[HSE06@PBE] InGaZnO4 (indium gallium zinc oxide) [R3m, no. 160], point defect In_Ga^0, 28 atoms per supercell: calculated largest energy gap near the Fermi level = 2.990 eV, calculated occupied-unoccupied gap = 2.990 eV; vs measured: undoped InGaZnO4 (R-3m): band gap 3.5 eV (single crystal)
[PBE] MnP-type palladium monosilicide, (010) surface plane, 8.7 Å thin film: ⟨dNN⟩ = 2.410 Å, height difference between the highest and lowest nuclei in the film = 6.654 Å, shortest interatomic distance = 2.374 Å